Simulation summary

According to DFT (r2SCAN), a B2 AuMg(111) slab has a surface energy σ of 1.06 J m-2.